| Compound | System | Functional | Remark | Mo 3d5/2 BE (vs. EF, one-point calibration to experiment) [eV] | Mo 3d5/2 binding energy shift relative to the substrate peak [eV] |
|---|---|---|---|---|---|
| clean Mo(110) | surface Mo atom (bonded to H and 10 Mo, and to Si of the adsorbate; level with the adsorbate-free surface's top heavy atom; one of 2 alike) beside intact adsorbed SiH3(NMe2), coverage 0.89 per nm² | PBEsol ΔSCF on r2SCAN+rVV10 geometries | its lab check passed, but had no case like this; at best metastable, as a reacted form is lower | 227.63 | -0.27 |